Computed values

## β-Si3N4(0001) (OH: 6.0 nm⁻², NH: 6.0 nm⁻²), etch step (*N)2(*NH)Si(OH) + HF(g) → (*N)(*NH)SiF(OH) + *NH (HF breaking the Si-N back bond (to *N), with a neighbouring group of the surface as the proton's relay), 1.50 nm² cell
HSE06-D3(BJ)//r2SCAN+rVV10 with a CCSD(T) cluster correction results
remark: r2SCAN+rVV10 missed its lab check on barriers; the surface is metastable, as it has a lower form
activation barrier (from the adsorbed state): 1.63 eV
transition-state energy (relative to the separated reactants): 1.17 eV
reverse barrier (from an intermediate): 0.95 eV
overall barrier (largest rise from any state to a later one): 1.63 eV

## low-cristobalite SiO2(101) carrying 4.9 single (Q³) SiOH groups per 100 Å², reaction O-InMe2* + O → O-InMe(CH2)* + OH (hydrogen abstraction by a radical; following O-H* + InMe3 → O-InMe2* + CH4; the grafted In is bonded to one O and one OH of the surface), 1.63 nm² cell
HSE06-D3(BJ)//r2SCAN+rVV10 results
remark: not checked against measurements
activation barrier (from the adsorbed state): 0.17 eV
transition-state energy (relative to the separated reactants): -0.04 eV
reverse barrier (from the adsorbed products): 0.26 eV
overall barrier (largest rise from any state to a later one, desorption included): 0.29 eV

## H-covered Si(001)-2×1 with rebonded SB steps, reaction GeH4(g) + H* → GeH3* + H2(g) (exchange with a surface group; the molecule's Ge atom gives one of its own H atoms to the leaving group, and takes the surface's) at a surface Si atom that is rebonded to a step, 4.73 nm² cell
ωB97M-V//r2SCAN+rVV10 with a CCSD(T) cluster correction results
remark: not checked against measurements
activation barrier (from the adsorbed state): 2.17 eV
transition-state energy (relative to the separated reactants): 1.90 eV
reverse barrier (from the adsorbed products): 2.19 eV
overall barrier (largest rise from any state to a later one, desorption included): 2.17 eV

## 2×1 reconstruction of the clean Si(001) surface, reaction SiH3CH3(g) → SiH2CH3* + H* (dissociative adsorption; SiH2CH3 goes to the Ge atom and H to the Si atom) at neighbouring atoms of two dimers in one row (bare Si and bare Ge), 2.36 nm² cell
HSE06-D3(BJ)//r2SCAN+rVV10 results
remark: r2SCAN+rVV10 missed its lab check on barriers; a state with two lone dangling bonds may have a lower, spin-polarized form
activation barrier (from the adsorbed state): 0.62 eV
transition-state energy (relative to the separated reactants): -0.05 eV
reverse barrier: 1.92 eV